Simulation summary

GGA-PBEsol predicts that CuGa5Se8 [P-42m] (-3.6% uniaxial strain along [110], other dimensions held) has a strain energy of 9.963 meV per atom and a uniaxial stress σ (positive in tension) of -3.904 GPa. GFN1-xTB (tight binding) gives bcc titanium (remark: doubtful: the cell is unstable against strain in DFT) a C11 of 107.3 GPa, a C12 of 152.7 GPa and a C44 of 93.87 GPa. MACE-MPA-0 (machine-learned potential) gives ordered Ta0.25Nb0.75P [P1, No. 1] (P1 ordering, 50% unlike pairs) an enthalpy of formation of -0.95 eV per atom. GGA-PBE gives Fe4Ni [R-3m] an average volume per atom of 11.6 Å3/atom. GGA-PBE gives PbSi [F-43m] an electronic density of states near the Fermi level (within about 0.2 eV) of 0.115 states/eV per atom and an energy relative to the I-4m2 phase of -116.5 meV per atom. PBE+U gives K2VF5 [C2/m] an average volume per atom of 16.1 Å3/atom. GGA-PBEsol gives ordered CrP0.5As0.5 [P-6m2, No. 187] a net magnetization of 1.08 μ_B/atom. GGA-PBE predicts that T-lanthanum cuprate [I4/mmm, No. 139] has an electronic density of states near the Fermi level (within about 0.2 eV) of 0.181 states/eV per atom. DFT-LDA gives ordered Sc0.8Al0.2N [R-3m, No. 166] an enthalpy of formation of -2.22 eV per atom. PBE+D3(BJ) gives SnGeSe4 [P2/m] (+2% uniaxial strain along [001]) (remark: doubtful) an electronic density of states near the Fermi level (within about 0.2 eV) of 0.154 states/eV per atom. GGA-PBEsol gives TiPtNi2Si4 [Pm, No. 6] (uniaxial [001] strain of +1.5%, laterally clamped) an electronic density of states near the Fermi level (within about 0.2 eV) of 0.510 states/eV per atom, a strain energy of 2.388 meV per atom and a uniaxial stress σ (positive in tension) of 3.879 GPa. GGA-PBEsol predicts that Pd2SbHg [Fm-3m, No. 225] has an average volume per atom of 18.2 Å3/atom. EAM (force field) predicts that Fe6CoPd5 [P4/mmm] has a C44 of 85.72 GPa. PBE+D3(BJ) gives In3GaSe3S [P3m1, No. 156] an average volume per atom of 27.2 Å3/atom. DFT-LDA predicts that BaTaO3 [Pm-3m] has an electronic density of states near the Fermi level (within about 0.2 eV) of 0.225 states/eV per atom. HSE gives Sr2GaVO6 [Fm-3m, No. 225] a calculated bandgap of 2.82 eV. PBE+U gives NaBe3CoF9 [Cc, No. 9] an enthalpy of formation of -3.23 eV per atom. MACE-MPA-0 (machine-learned potential) gives TaWSe4 [P-6m2, No. 187] (remark: doubtful: it includes the strain energy of another functional's geometry) an enthalpy of formation of -0.68 eV per atom. DFT-LDA predicts that TiMo [Pm-3m, No. 221] has an average volume per atom of 14.9 Å3/atom. DFT-LDA predicts that rubidium cadmium chloride [P63mc, No. 186] (using the RbCdBr3 cell parameters) (remark: doubtful: the cells may differ in a second way, such as a distortion that only some of them made, so their differences needn't come from the stated change) has a me* of 0.40 m_0. GGA-PBEsol predicts that BaSrHfTiO6 [F-43m, No. 216] ((001)-plane biaxial strain: -1.5%) has a strain energy of 7.748 meV per atom and an avg. in-plane stress (+ = tension) of -6.264 GPa. GGA-PBE gives AuFeV2O7 [C2, No. 5] a largest single-site spin moment (m_max) of 3.921 μB. GGA-PBEsol gives Ta3SbO10 [Pmm2] (+2.4% uniaxial strain along [001], other dimensions held) a mean nearest-neighbor separation of 1.942 angstrom, a shortest bond length from O to its first coordination sphere of 1.889 angstrom and a longest center-to-vertex distance in the O coordination polyhedron of 2.277 angstrom. HSE predicts that tetragonal Rb2KScF6 has a calculated bandgap of 8.77 eV.